Calculated properties

We ran r2SCAN meta-GGA on Na2ZnSnSe4 (Fmm2) and found that its ΔHf is -0.86 eV atom⁻¹.